Computed values

When a (021) slab of NbTe₅ (space group #63) is calculated with r2SCAN+rVV10, the surface energy is 0.27 J/m2.